rSCAN predicts that YNi4Si6 in I-42m (remark: doubtful: it includes the strain energy of another functional's geometry) has an enthalpy of formation of -0.42 eV per atom.